We ran PBE on HfZr2NbO8 in P-4m2 (+0.75% biaxial strain in the (001) plane) and found that its calculated energy gap is 0.0 eV.